Computed values

## AgLiO4S (I-4, no. 82)
DFT (r2SCAN) results
lowest optical-branch frequency at the BZ center (negative for an imaginary mode): 83.47 1/cm
one-third of the trace of the high-frequency dielectric tensor: 2.508
orientationally averaged refractive index in the long-wavelength limit: 1.584
birefringence (n_e − n_o): 0.012

## BaRh2Sn (R-3m, no. 166), under uniaxial strain of -0.75% in the [0001] direction
TM results
density of states within about 0.2 eV of the Fermi energy: 0.719 states/eV per atom
mean Fermi velocity ⟨v_F⟩: 4.226 10⁵ m/s

## BiGeO5Sb (Cm, no. 8), under uniaxial strain of +2.4% in the [001] direction
r2SCAN+SOC results
strain energy E_s: 2.937 meV per atom
tension-positive uniaxial stress: 2.638 GPa

## Ge2HfNb2Y (P4mm, no. 99)
DFT (r2SCAN) results
formation enthalpy: -0.7 eV atom⁻¹

## AgCl7CsRb (I-4m2, no. 119)
DFT (r2SCAN) results
remark: doubtful
one-third of the trace of the high-frequency dielectric tensor: 4.945
orientationally averaged refractive index in the long-wavelength limit: 2.224

## MgHgTe2 (Cm)
SevenNet-0 (machine-learned potential) results
θ_D^el: 143.2 K

## AgAsCu2O4 (I-42m, no. 121)
DFT (PBEsol) results
formation enthalpy: -0.6 eV atom⁻¹

## VRuCoSi3 (R3m), -1% biaxial strain in the (0001) plane
DFT (r2SCAN) results
lowest optical-branch frequency at the BZ center (negative for an imaginary mode): 164.0 1/cm

## O2PdTl2 (Cmc21, no. 36)
HLE17 results
directional harmonic mean hole mass ⟨1/m_h*⟩⁻¹: 0.827 m0

## Al2S3 (I41md, no. 109)
DD-r2SCANH results
calculated bandgap energy: 5.3 eV
measured: Al2S3 (α, P61): band gap 4.1 eV (300 K)

## Mg3N4SnSr (Cm, no. 8), (001) biaxial strain, ε = +2.25%
GW (G0W0@HSE06) results
calculated bandgap energy: 2.4 eV

## VAu4 (C2/m)
hybrid DFT (HSE06) results
calculated bandgap energy: 0.0 eV